{"compound": "CsCuCl2", "space_group": "P4/nmm, #129", "method": "MACE-MPA-0 (machine-learned potential)", "remark": "without LO-TO splitting", "maximum zone-center phonon frequency (no LO-TO splitting) [cm-1]": 219}
{"compound": "Tl3SbS3", "space_group": "Cm", "method": "optB86b-vdW", "remark": "doubtful: it includes the strain energy of another functional's geometry", "ΔEf [eV atom⁻¹]": 0.01}